Calculated properties

- Hg₄Zn₄Se₇S in P1: HSE06 calculated E_gap 1.07 eV